Computed values

AgPtAl2O4 [P2/m, no. 10] / r2SCAN meta-GGA / mass density 8.15 g cm⁻³ / signed distance to the hull of all other phases (positive above) 52 meV per atom / E_coh 5.53 eV atom⁻¹ / total DOS at the Fermi energy 0.18 per eV per atom
W5MoO12 [P212121, no. 19] / r2SCAN+U / mass density 10.21 g cm⁻³
PrNdTe2 [P63mc] / r2SCAN+rVV10 / mass density 6.94 g cm⁻³ / signed distance to the hull of all other phases (positive above) -11 meV per atom / total DOS at the Fermi energy 0.41 per eV per atom
CsHgSbTe3 [Pbca, no. 61] / r2SCAN meta-GGA / mass density 5.87 g cm⁻³ / signed distance to the hull of all other phases (positive above) -25 meV per atom / E_coh 2.28 eV atom⁻¹
GeSe [Cmcm, no. 63] / r2SCAN+rVV10 / mass density 4.80 g cm⁻³ / signed distance to the hull of all other phases (positive above) 30 meV per atom / E_coh 3.59 eV atom⁻¹ / total DOS at the Fermi energy 0.07 per eV per atom; vs observed: GeSe (Pnma): density 5.6 g/cm³, cohesive energy 642 kJ/mol (heats of formation)
L21 Co2TaGa / r2SCAN meta-GGA / mass density 11.85 g cm⁻³ / signed distance to the hull of all other phases (positive above) -111 meV per atom / E_coh 5.43 eV atom⁻¹ / total DOS at the Fermi energy 0.18 per eV per atom
KBaBiNbO6 [F-43m, no. 216] / r2SCAN meta-GGA / mass density 6.43 g cm⁻³ / signed distance to the hull of all other phases (positive above) 55 meV per atom / E_coh 5.21 eV atom⁻¹ / total DOS at the Fermi energy 0.19 per eV per atom
MgNiO2 [R-3m, no. 166] / r2SCAN meta-GGA / mass density 5.21 g cm⁻³ / signed distance to the hull of all other phases (positive above) 22 meV per atom / E_coh 5.08 eV atom⁻¹
Ti2NbCN2 [R-3m, no. 166] / r2SCAN meta-GGA / mass density 6.29 g cm⁻³ / signed distance to the hull of all other phases (positive above) 34 meV per atom / E_coh 6.97 eV atom⁻¹ / total DOS at the Fermi energy 0.25 per eV per atom
Y3AlTe6 [Cmc21, no. 36] / r2SCAN+rVV10 / mass density 5.45 g cm⁻³ / signed distance to the hull of all other phases (positive above) 44 meV per atom / E_coh 4.52 eV atom⁻¹
NOF [Pnma, no. 62] / r2SCAN+rVV10 / mass density 2.10 g cm⁻³ / signed distance to the hull of all other phases (positive above) -11 meV per atom / E_coh 3.32 eV atom⁻¹; vs observed: NOF (solid): density 1.719 g/cm³ (solid, below melting point)
As2Te2S [R-3m, no. 166] / r2SCAN+D4 / mass density 5.63 g cm⁻³ / signed distance to the hull of all other phases (positive above) 35 meV per atom
PbCdSiS4 [Ama2, no. 40] / r2SCAN+rVV10 / mass density 4.82 g cm⁻³ / signed distance to the hull of all other phases (positive above) 7 meV per atom / E_coh 3.85 eV atom⁻¹
Co4Be17Al3 [R3m, no. 160] / r2SCAN meta-GGA / mass density 3.66 g cm⁻³ / signed distance to the hull of all other phases (positive above) 102 meV per atom / E_coh 4.11 eV atom⁻¹ / total DOS at the Fermi energy 0.10 per eV per atom
Bi6UO12 [R-3] / r2SCAN meta-GGA / mass density 8.96 g cm⁻³ / signed distance to the hull of all other phases (positive above) -13 meV per atom / E_coh 4.55 eV atom⁻¹
PaMn2 [I4/mmm, no. 139] / r2SCAN meta-GGA / mass density 10.24 g cm⁻³ / signed distance to the hull of all other phases (positive above) 83 meV per atom / E_coh 4.22 eV atom⁻¹ / total DOS at the Fermi energy 0.73 per eV per atom